Calculations on a free-standing (011) film of 8 cation layers cut from polar orthorhombic (Pca21) Hf0.5Zr0.5O2 (polar axis c, Hf and Zr in alternate planes, with 1 × (O replaced by NH) on each face per 37 Å² cell, faces named by its polarization as cut) with r²SCAN+rVV10 (remark: not checked against measurements; the film left that phase as it relaxed, and what it became depends on the search) yield an average cation Bader charge in cation layer 1 (counted from the positive polar surface) of 2.59 e, an average cation Bader charge in cation layer 2 (counted from the positive polar surface) of 2.62 e, an average cation Bader charge in cation layer 3 (counted from the positive polar surface) of 2.65 e, an average cation Bader charge in cation layer 4 (counted from the positive polar surface) of 2.66 e, an average cation Bader charge in cation layer 5 (counted from the positive polar surface) of 2.66 e and an average cation Bader charge in cation layer 6 (counted from the positive polar surface) of 2.65 e.

With r²SCAN+rVV10, we obtain for a free-standing (001) film of 8 cation layers cut from tetragonal (P42/nmc) ZrO2 (indexed on a 3.6 × 3.6 × 5.2 Å cell, with 2 H2O taken up on each face per 26 Å² cell) (remark: not checked against measurements; it may have no barrier to the lower form; only metastable) an average Bader charge per cation in cation layer 1 from each surface, both sides averaged of 2.71 e, an average Bader charge per cation in cation layer 2 from each surface, both sides averaged of 2.69 e, an average Bader charge per cation in cation layer 3 from each surface, both sides averaged of 2.69 e and an average Bader charge per cation in cation layer 4 from each surface, both sides averaged of 2.69 e.

With r²SCAN+rVV10, we obtain for a substrate-free HfO₂ film 2 cation layers thick, cut parallel to the (110) plane of the tetragonal P42/nmc crystal (indexed with a = 3.6 Å, b = 3.6 Å, c = 5.2 Å, no adsorbates, symmetry imposed) (remark: not checked against measurements; keeps its phase only while its symmetry is held) an average Bader charge per cation in cation layer 1 from each surface, both sides averaged of 2.55 e.